r2SCAN ΔSCF on r2SCAN+rVV10 geometries run on hydroxylated wurtzite ZnO(0001), with 5.6 bridging OH per nm², Cl atom (bonded to 2 Zn of the surface) of reacted Cl2 (split into Cl (on Zn) and Cl (on O and Zn)), coverage 0.92 per nm² (remark: its lab check passed, but had no case like this; the slab has an unscreened polarization field; the slab's own field lowers the top's lines by roughly 0.2 eV against the substrate's; other products may be lower) finished: Cl 2p3/2 binding energy (referenced to the vacuum level of the adsorbate-free surface, calibrated to one measured line) = 201.45 eV